Calculated properties

| Compound | System | Method | Remark | Hf 4f7/2 BE (vs. E_vac of the adsorbate-free surface, one-point calibration to experiment) [eV] |
|---|---|---|---|---|
| bare monoclinic-phase HfO₂ (-111) substrate | surface Hf atom (bonded to 6 O, and to F of the adsorbate; 1.2 Å below the adsorbate-free surface's top heavy atom) beside intact adsorbed hexafluorobutadiene, coverage 0.76 per nm² | HSE06 ΔSCF on r²SCAN+rVV10 geometries | its lab check passed, but had no case like this; its calibration, in a metal, may not carry over; at best metastable, as a reacted form is lower; less sure for a transition metal in a compound | 21.89 |